Formula & System & Functional & Remark & Harmonic wavenumber (intensity-weighted mean) [cm-1] \\
\hline
α-cristobalite SiO2(101) with a single-silanol density of 4.9 nm⁻² & band of the bend of OH bonded to Si (mixed with the Si-O stretch of OH bonded to Si; 2 modes per cell) at the reacting site before the step O-SiMe3* + ZnEt2 → O-ZnEt* + SiMe3Et (earlier: SiMe3(NMe2) binds at O-H and loses NMe2 as HNMe2), cell area 1.6 nm² & rev-vdW-DF2 & such values missed their lab check in r2SCAN+rVV10 & 879 \\